crystal  space group  system  method  result
ZrPdAs  P-62m  -  r2SCAN  minimum palladium–arsenic bond distance d_min 2.52 Å; minimum zirconium–arsenic bond distance d_min 2.73 Å
LaAg8Zn4  I4/mmm  -  r2SCAN  formation energy per atom -0.16 eV per atom
Mg3FeSi2O8  Pmc21  at 300 K  r²SCAN+U  lattice thermal conductivity along the a axis within a single 100 nm grain 6.4 W/m-K; b-axis κ_ph within one 100 nm crystallite 6.3 W/m-K; lattice thermal conductivity along the c axis within a single 100 nm grain 3.3 W/m-K
Ag3TiF7  R3m  negative charge carriers (e⁻)  HSE06+SOC  thermoelectric power (TEP) at 600 K with doping of 1e+18 per cubic centimetre -538 μV K⁻¹; thermoelectric power (TEP) at 600 K with doping of 1e+19 per cubic centimetre -341 μV K⁻¹; thermoelectric power (TEP) at 600 K with doping of 1e+20 per cubic centimetre -159 μV K⁻¹; thermoelectric power (TEP) at 600 K with doping of 1e+21 per cubic centimetre -41 μV K⁻¹